Calculated properties

At the transition-state theory on r²SCAN+rVV10 (no better than guessing on published processes) level, the initial uptake of (cyclopentadienyl)tris(dimethylamido)hafnium after the inhibitor diethyl sulfide (100 Pa; a layer with a one-molecule gap in each cell wherever it stays) on bare Cu(111) versus amorphous SiO2 with 4.1 OH per nm² (precursor at 10 Pa) (remark: this method missed its lab check on sticking probabilities; first steps on ideal surfaces, not a film's selectivity; one patch of a glass that a learned potential made; the slab has a lower form; this approach missed its lab check on selectivity; uptake on Cu(111) is rough) shows a log10 of the ratio of the uptake rate on Cu(111) to that on SiO2 at 150 °C of 0.0, a log10 of the ratio of the uptake rate on Cu(111) to that on SiO2 at 250 °C of -4.6 and a log10 of the ratio of the uptake rate on Cu(111) to that on SiO2 at 350 °C of -0.8.